When ferroelectric orthorhombic (Pca2_1) Hf0.5Zr0.5O2(111) sandwiched between short-circuited Pt(111) electrodes (6 cation planes thick, ordered alloy, fcc Pt strained to fit the film, abrupt single-domain model, polarization counted from cubic fluorite, with La in place of all the outermost cations and 1/2 O removed for each outermost cation at its top interface, polarized toward the top interface) is calculated with r²SCAN+rVV10 (remark: not checked against measurements; an electrode reconstructed), the zero-field out-of-plane polarisation of the structure at the film centre, referenced to the cubic fluorite phase is 38.1 μC/cm², the electric displacement at the centre of the film is 39.8 μC/cm² and the out-of-plane strain at the film center relative to bulk with the same in-plane lattice parameters is 0.1 %.

We ran r²SCAN+rVV10 on a hexagonal wurtzite Al0.67Sc0.33N(0001) slab between the Ti-terminated (111) surfaces of two TiN electrodes shorted together (8 cation planes thick, ordered alloy with zigzag chains of the rarer cation, rock-salt TiN strained to fit the film, abrupt single-domain model, with Al in place of all the outermost cations at its top interface, polarized away from the top interface) (remark: not checked against measurements; the electrode is strained by up to 5.6%) and found that its polarization along the film normal for the mid-film geometry at zero electric field, with respect to the layered hexagonal structure is 113.8 μC/cm², its electric displacement at the centre of the film is 116.9 μC/cm² and its out-of-plane strain at the film center relative to bulk with the same in-plane lattice parameters is 0.8 %.